Ti₃ReS₈ (titanium rhenium sulfide) (P6̄m2), fixed Mo₃ReS₈ cell by PBE+D3(BJ) → maximum local spin moment 0.240 μB
O3-NaCrO2 (R-3m), -3% uniaxial strain along [1-100] by r²SCAN (remark: not the ground state) → maximum local spin moment 2.878 μB